Simulation summary

| Compound | Functional | Remark | Thermochemical threshold energy at 0 K [eV] |
|---|---|---|---|
| gas-phase electron-impact dissociative ionization e + AlCl2(OH2) → AlCl(OH2)⁺ + Cl + 2e | B2GP-PLYP-D3(BJ)//ωB97X-D3(BJ) | not checked against measurements | 10.98 |